DFT results

According to r2SCAN+rVV10, an adsorbed Fe 3-mer on O-modified Mo(110) (2×1 adlayer, θ = 1/2, threefold-coordinated sites) (most stable structure found, including reactions with the surface) (remark: this method missed its lab check; it reacts with the surface, and a lower structure may well be missing; its magnetic state differs between methods) has an average adatom–adatom binding energy per atom of the cluster, isolated-adatom reference (positive = attractive) of 0.59 eV, a formation energy per metal atom (reference: bulk metal) of 0.94 eV and a per-atom atomisation energy of the adsorbed cluster into gas-phase atoms, leaving the clean slab of 3.95 eV.